Bi2Ge2S5, sheet
functional: DFT (LDA)
electron affinity (EA): 5.4 eV

W2MoSiC4 (P3m1), P3m1 order with 30% unlike pairs
functional: DFT (r2SCAN)
heat of formation: 0.3 eV per atom

tetragonal Fe5Pt4 (I4/mmm, no. 139), NM calculation
functional: DFT (PBEsol)
N(E) within ~0.4 eV of E_F: 1.632 states/eV per atom
E − E_FM (reference started ferromagnetic): 234.9 meV per Fe atom

monoclinic AlHgScSe2Te2 (C2, no. 5)
functional: DFT (PBEsol)
computed energy gap: 0.8 eV

rhombohedral Al4NiRh2 (R-3m, no. 166)
functional: PET-OMat-S (machine-learned potential)
remark: without LO-TO splitting
ω_max(Γ): 345 1/cm

orthorhombic CuInS2SeSr (Cmcm, no. 63)
functional: DFT (r2SCAN)
mean atomic volume: 22 Å³ per atom

InAlW2O8 (P-3m1)
functional: DFT (PBEsol)
remark: doubtful
electron band mass: 2.39 m_0

Nb6NiBi2 (P-62m)
functional: DFT (PBEsol)
mean atomic volume: 19 Å³ per atom

tetragonal HfNiRuTi (P4mm, no. 99)
functional: hybrid DFT (HSE06)
remark: doubtful: it includes the strain energy of another functional's geometry
heat of formation: -0.6 eV per atom

monoclinic Se3SiSr2Te (P21/m, no. 11)
functional: DFT (r2SCAN)
mean atomic volume: 30 Å³ per atom

rhombohedral GeRu4Si3 (R3, no. 146), under uniaxial strain of +1.2% in the [1-100] direction
functional: MACE-MPA-0 (machine-learned potential)
strain energy: 1.668 meV per atom
uniaxial stress (+ tensile, − compressive): 3.204 GPa

triclinic C5H3BrN2Se2 (P1, no. 1), P = 4 GPa
functional: r2SCAN+D3(BJ)-ATM
electron band mass: 0.88 m_0

hexagonal AsC2GeMn4 (P-6m2, no. 187)
functional: MACE-MPA-0 (machine-learned potential)
compression modulus: 73 GPa

orthorhombic AuClS2 (C2221, no. 20), under uniaxial strain of -1% in the [100] direction
functional: r2SCAN+D3(BJ)
hole effective mass m_h* harmonically averaged over directions: 0.746 m_0
median optical transition energy: 2.483 eV
strain energy: 0.926 meV per atom
uniaxial stress (+ tensile, − compressive): -1.165 GPa

trigonal Si7Sn9 (P3m1, no. 156)
functional: DFT (LDA)
remark: doubtful: it includes the strain energy of another functional's geometry
heat of formation: 0.2 eV per atom

Ba4Zn6TlCdSn8 (I-42m)
functional: PET-OMat-S (machine-learned potential)
Voigt–Reuss–Hill shear modulus: 17.75 GPa
Young's modulus E in the Hill approximation: 46.39 GPa
stiffness matrix element C11: 64.30 GPa
stiffness matrix element C12: 25.40 GPa
stiffness matrix element C13: 29.62 GPa
stiffness matrix element C33: 62.25 GPa

orthorhombic AgAl8IrNi2Rh4 (Imm2, no. 44)
functional: PET-OMat-S (machine-learned potential)
mean atomic volume: 14 Å³ per atom

rhombohedral GaN7Sc5Y (R3m, no. 160)
functional: DFT (PBEsol)
remark: doubtful: the gap is so narrow that the bands may be crossed or inverted
computed minimum direct energy gap: 0.952 eV

tetragonal Ag3Ga2S6Tl (I-4, no. 82)
functional: DFT (LDA)
remark: doubtful: the gap is so narrow that the bands may be inverted
electron band mass: 0.05 m_0

monoclinic AgGaMgSe3 (Cm, no. 8)
functional: hybrid DFT (HSE06)
electron band mass: 0.16 m_0

orthorhombic AuF6I (Immm, no. 71)
functional: DFT (PBEsol)
remark: doubtful
electron band mass: 0.55 m_0

hexagonal CrSn2 (P6222, no. 180), -1.5% biaxial strain parallel to (0001)
functional: DFT (PBEsol)
magnetic moment: 0.8 μB/atom

tetragonal CdPb4Se5 (I4/mmm, no. 139)
functional: DD-PBE0
computed minimum direct energy gap: 0.837 eV

monoclinic C8H18N2O4 (C2/m, no. 12), P = 1 GPa
functional: evGW0@r2SCAN
computed minimum direct energy gap: 8.677 eV